DFT results

Task: estimate the EV93 result for the Mo8W2Ta(110) surface in No. 12 (film 4.1 angstroms in thickness).
Answer: N(E) within ~0.2 eV of EF 0.937 states/eV per atom

Q: What does DFT (PBEsol) give for a neutral Pd vacancy (12-fold site) in CaPd3Ge2 in P63/mmc (36-atom cell)?
A: The N(E) within ~0.4 eV of EF is 0.441 states/eV per atom.